Computed values

Formula & Symmetry & Functional & Result \\
\hline
TaMoSe$_{4}$ & P$\bar{6}$m2, #187 & r²SCAN+rVV10 & tantalum site moment 0.35 Bohr magnetons \\
CaSnVF$_{6}$ & P$\bar{3}$1c, #163 & r²SCAN+U & vanadium site moment 2.28 Bohr magnetons \\